Crystal  Space group  System  Functional  Remark  Result
interstitial H in amorphous In2O3 (in cells of 150 atoms)  -  charge state -1, H forms a hydroxyl on an O with three In neighbours (2.20, 2.26, 2.48 Å), nearest other O 1.8 Å from H  r2SCAN meta-GGA  a learned potential made the glass; this method's wavenumbers just missed their lab check  harmonic O-H stretch wavenumber 3156 cm-1; O-H bond length 0.994 Å; Bader charge of H 0.59 e
a-AlOF  -  ligand transfer F* + SOCl2 → Cl* + SOFCl, which hands Cl to a top Al atom (originally bonded to 4 F and 2 O), periodic surface cell, 1.39 nm² in area  HSE06-D3(BJ)//r2SCAN+rVV10  not checked against measurements; one site of one small amorphous model; the starting site has a lower form  adsorption energy before reaction (negative if bound) -1.01 eV; reaction energy (from the separated reactants to the separated products) 0.17 eV; reaction energy (from the separated reactants to the adsorbed products, before desorption) 0.56 eV
hydroxyl-terminated α-Al2O3(0001) at a bridging OH coverage of 15.3 nm⁻²  -  O atom (in AlHO; bonded to H and Al) of the adsorbed product of the step (O)2AlMe* + H2O → (O)2Al(OH)* + CH4 (earlier: AlMe3 monomer binds at O-H and loses Me as CH4, then the grafted group loses Me as CH4 to another O-H), coverage 0.73 × 10¹⁴ cm⁻²  r2SCAN ΔSCF on r2SCAN+rVV10 geometries  its lab check passed, but had no case like this; the product may have lower forms  core-level O 1s binding-energy shift (relative to the substrate's own line) 1.52 eV; initial-state part of the O 1s shift (relative to the substrate's own line) 0.25 eV
reaction N2H4* → 2 NH2* on Ru(10-15) precovered with 1.8 PhEt per nm²  -  1.69 nm² cell, PhEt: ethylbenzene  r2SCAN+rVV10//rev-vdW-DF2  the same calculation in rev-vdW-DF2 missed its lab check on clean surfaces' barriers; any barrier to entering the layer is left out  energy of the transition state relative to the gas-phase reactant -1.17 eV
amorphous Ga-Zn oxide (Ga:Zn = 2:1)  -  O atom (neighbours Ga at 1.85 Å (which has 4 O), Ga at 1.86 Å (4 O), Zn at 1.99 Å (4 O)), defect-free, quenched sample 8  r2SCAN ΔSCF  not checked against measurements; a learned potential made the glass  core-level O 1s binding-energy shift (relative to its element's mean in the defect-free film) 0.09 eV
amorphous ternary oxide containing indium and zinc in a mole ratio of 1 to 2  -  Zn atom (bonded to 4 O; 2.40 Å from the defect) at interstitial H (charge -1; as a hydroxyl; nearest metals Zn at 2.2 Å, Zn at 2.4 Å, Zn at 2.5 Å, Zn at 2.5 Å and Zn at 2.6 Å)  r2SCAN meta-GGA  such values missed their lab check; a learned potential made the glass; it may ionize in a larger cell; metals trap two of the electrons, and in HSE06 such forms are almost never as stable as charge +1; includes a lasting rearrangement of the glass  quadrupole coupling C_Q of ⁶⁷Zn 24.4 MHz; field-gradient asymmetry η 0.52
wurtzite BeO  P63mc  P on Be's site, charge +3  HSE06 (partly with r2SCAN force constants) + T-matrix  not checked against measurements; the defect's scattering is probably a little low; a charged defect's resonance can depend on the cell's size; from a small supercell, whose images affect the defect strongly; the force constants are rough  lowest resonant phonon-scattering frequency (sharp or broad, from the scattering phase shifts) 7.9 THz
reaction Sc(MeCp)3* → Sc(cyclo[C(CH2)CHCHCHCH])(MeCp)2* + H* on Sc/Si-terminated ScSi(010) (axes c < a < b)  -  -  RPBE//rev-vdW-DF2  an adsorbed state has a lower form, perhaps behind a barrier  activation barrier from the adsorbed reactant 1.00 eV
m-O2Zr  -  scandium substituting for zirconium complexed with chlorine substituting for oxygen, charge +1, spin 1/2, on the O site with 3 Zr at a mean 2.09 Å, about C1 symmetry, nucleus: Sc with 6 O at 2.01 to 2.30 Å and 1 Cl at 2.41 Å, part of the defect, 2.3 Å from the atom with the most spin  DD-PBE0 on HSE06 geometries  transition-metal guests' couplings missed their lab check; this charge is never the stable one  isotropic ⁴⁵Sc hyperfine coupling a -7.88 MHz; axial ⁴⁵Sc hyperfine coupling b (A∥ = a + 2b) 0.55 MHz
vapor-phase conversion of RuF5 and CH3 into RuF4 and CH3F by an abstraction mechanism  -  -  transition-state theory with Eckart tunneling on CCSD(T)//ωB97X-D3(BJ)  not checked against measurements; overstated, as the saddle lies below the reactants; its basis overbinds saddles with such heavy atoms, so the barrier is probably too low  log10 of the rate constant in cm³ molecule⁻¹ s⁻¹ (100 °C, high-pressure limit) -10.2; log10 of the rate constant in cm³ molecule⁻¹ s⁻¹ (200 °C, high-pressure limit) -10.8; log10 of the rate constant in cm³ molecule⁻¹ s⁻¹ (300 °C, high-pressure limit) -11.1; log10 of the rate constant in cm³ molecule⁻¹ s⁻¹ (400 °C, high-pressure limit) -11.4
Si2H6* → 2 SiH3* over Si-terminated tetragonal MoSi2(112) bearing 6.5 Br atoms/nm²  -  slab area 1.24 × 10⁻¹⁴ cm² per cell  optB88-vdW//rev-vdW-DF2  not checked against measurements; the surface itself rearranges; the layer rearranges into a higher form than its reference, and a lower one may exist; the layer has a lower arrangement that the search missed  reaction energy (each species adsorbed separately) 0.15 eV
Zr diffusion along the coincidence interface of Cu(111) with Al-terminated α-Al2O3(0001)  -  periodic interface cell with 13:4 surface cells, 13.9° between the lattices, Al2O3 strain -4.2% × -4.2%  r2SCAN meta-GGA  this method missed its lab check; an idealized interface; metastable, as the host can rebuild around the defect; the cell's two interfaces act on each other across the thin layer  activation energy including any defect formation (along [-101]) 2.84 eV; activation energy including any defect formation (along [1-21]) 2.84 eV; activation energy in the easiest direction minus the bulk's 1.29 eV; activation energy in the easiest direction minus the bulk's, plus the segregation energy -1.65 eV
Si-H bond breaking by aqueous NH2O⁻ etchant on silicon (Si(SiH3)(OH)2-H cluster model)  -  3 added explicit waters, c(etchant) = 1 mol/L, along the associative path  ωB97M-V/C-PCM//B3LYP-D4  this method missed its lab check; the change with temperature is unreliable; a lower path may exist  log10 of the Eyring rate per bond in s⁻¹ (80 °C, 1 mol/L of etchant) 3.4
cubic Rh-Al compound RhAl  Pm-3m  cadmium diffusion via vacancies, substitutional on the Rh site, paired with V_Rh  r2SCAN meta-GGA  -  Bader charge of Cd (at the transition state) -0.61 e; magnetic moment of Cd (at the transition state) 0 μB; relaxation volume (at the transition state) 10.9 Å³; shortest Cd-Al distance (at the transition state) 2.67 Å; shortest Cd-Rh distance (at the transition state) 2.90 Å
Hf0.5Zr0.5O2:Mg (Pca2₁, 6.25% cation-site substitution, 3.12% of O sites vacant for charge balance)  -  (111) epitaxial film, 0% biaxial strain, alloy modeled by one Hf15Zr15Mg2O62 SQS, polarization reversal of 32 formula units along the lowest path found without constraints  r2SCAN meta-GGA  not checked against measurements  switching barrier 26.6 meV per formula unit
the aqueous equilibrium [TeO(OH)5]⁻ + C4H6O6 ⇌ [Te(C4H3O6)(OH)4]⁻ + 2 H2O  -  ligand, in any protonation state: L-tartrate  ωB97M-V/SMD//B3LYP-D4 with 12 explicit outer waters  not checked against measurements, and ωB97M-V/SMD's mean absolute error on binding constants is 2.5 log units  log10 of the equilibrium constant at 25 °C 4.8; standard Gibbs energy of reaction at 25 °C -27.3 kJ/mol
polar orthorhombic HfO2 (space group Pca2_1) with 12.5% of the cations replaced by Sc and 6.25% by W  -  σ = 0, Hf26Sc4W2O64 SQS (one configuration), monodomain, direction 1 = longest axis, direction 3 = +P defined from the fluorite structure  r2SCAN meta-GGA  not checked against measurements  elastic constant C11 314 GPa; elastic constant C22 381 GPa; elastic constant C33 386 GPa; elastic constant C23 119 GPa; elastic constant C13 83 GPa; elastic constant C12 113 GPa
α-cristobalite SiO2(101) with 4.9 Cl per nm²  -  etch step (*O)2SiCl2 + Cl2(g) → (*O)SiCl3 + *OCl (Cl2 breaking the Si-O back bond; once the site has reacted with 1 HCl), 1.63 nm² cell  transition-state theory on HSE06-D3(BJ)//r2SCAN+rVV10  r2SCAN+rVV10 missed its lab check on barriers; a lower path may exist  log10 of the rate of crossing the barrier in s⁻¹ (from the gas at 1 Torr, per free site, 25 °C) -42.9; log10 of the rate of crossing the barrier in s⁻¹ (from the gas at 1 Torr, per free site, 250 °C) -23.7; log10 of the rate of crossing the barrier in s⁻¹ (from the gas at 1 Torr, per free site, 600 °C) -13.3; log10 of the rate constant of crossing the barrier in s⁻¹ (from the adsorbed state, 25 °C) -37.5; log10 of the rate constant of crossing the barrier in s⁻¹ (from the adsorbed state, 250 °C) -16.5; log10 of the rate constant of crossing the barrier in s⁻¹ (from the adsorbed state, 600 °C) -5.4
amorphous 1:1:2 indium-gallium-zinc oxide  -  O atom (neighbours Ga at 1.84 Å (which has 4 O), Zn at 1.89 Å (4 O), In at 2.12 Å (5 O); 2.64 Å from the defect) at interstitial H (charge -1; as H on metal; nearest metals Zn at 1.7 Å, In at 2.0 Å, In at 2.8 Å, Zn at 3.1 Å and Ga at 3.4 Å)  r2SCAN meta-GGA  not checked against measurements; a learned potential made the glass; usually not the lowest form at this charge; without the cell's charged background, about 0.2 eV higher per unit of positive charge; with the core hole its sign may differ  initial-state O 1s binding-energy shift (relative to its element's mean in the defect-free film) -0.48 eV; initial-state O 1s binding-energy shift (relative to the same atom without the defect) -0.32 eV
hydrogen-terminated germanium (111) with one Ge-H bond per top-layer atom  -  etch step (*Ge)GeF3 → *GeF + GeF2(g) (GeF2 leaving; once the site has reacted with 2 HF), simulation box with 1.25 nm² in-plane area  r2SCAN+rVV10  -  change in the cell's outward dipole (at the transition state, from the surface before the step) -0.33 e Å; Hirshfeld charge of the reacting F atom (at the transition state) -0.25 e
amorphous ternary oxide containing gallium and zinc in a mole ratio of 1 to 2  -  Zn atom (bonded to 4 O; to 5 O without the defect; 3.36 Å from the defect) at an O vacancy holding one H (charge -1; as H on metal; the missing O was bonded to 4 Zn; nearest metals Zn at 1.8 Å, Zn at 1.8 Å, Zn at 2.0 Å, Zn at 2.2 Å and Ga at 3.1 Å)  r2SCAN meta-GGA  such values missed their lab check; a learned potential made the glass; it may ionize in a larger cell; metals trap two of the electrons, and in HSE06 such forms are almost never as stable as charge +1  quadrupole coupling C_Q of ⁶⁷Zn 40.1 MHz; field-gradient asymmetry η 0.15
tetragonal O3SrTi  -  cadmium substituting for titanium, charge -1, spin 1/2, about C1 symmetry, nucleus: O with 1 Ti at 1.81 Å, 1 Cd at 2.14 Å and 4 Sr at 2.58 to 3.04 Å, 5.01 Å from the atom with the most spin  HSE06 hybrid DFT  this charge is never the stable one; some of the distortion may be the host's own  isotropic ¹⁷O hyperfine coupling a -4.08 MHz; axial ¹⁷O hyperfine coupling b (A∥ = a + 2b) -2.13 MHz; quadrupole coupling eQVzz/h of ¹⁷O -1.49 MHz; field-gradient asymmetry η 0.24; net spin on the atom (in its Voronoi cell) 0.011 electrons; net s spin on the atom (in its PAW sphere) 0.001 electrons
aqueous-phase Si–O bond scission in the SiO2 cluster model Si(OSiH3)(OH)2-OH by HF in the presence of H3PO4  -  with 3 extra water molecules treated explicitly, 1 mol L⁻¹ preassembled etchant, via an associative pathway  PBE0-D3(BJ)/SMD//B3LYP-D4  this method missed its lab check  Gibbs energy of the reactant complex relative to the separated reactants (25 °C) 14.9 kJ/mol; Gibbs energy of the first transition state relative to the separated reactants (Si-F forms and H transfer, 25 °C) 54.5 kJ/mol; Gibbs energy of the first intermediate relative to the separated reactants (adduct, 25 °C) 32.0 kJ/mol; Gibbs energy of the second transition state relative to the separated reactants (H transfer, 25 °C) 34.2 kJ/mol; Gibbs energy of the second intermediate relative to the separated reactants (adduct, 25 °C) 34.7 kJ/mol; Gibbs energy of the third transition state relative to the separated reactants (Si-O breaks, 25 °C) 46.0 kJ/mol
V_O near the HfO2/GaAs(110) interface  -  depth 2.0 Å into a-HfO2 above interface 1, the upper GaAs(110) face, bonded to 3 Hf  r2SCAN meta-GGA  one site in one model; a metastable level in HSE06; the glass itself may hold the carrier; the same calculation in HSE06 missed its lab check  transition level above valence band of GaAs (-1/-2) 0.62 eV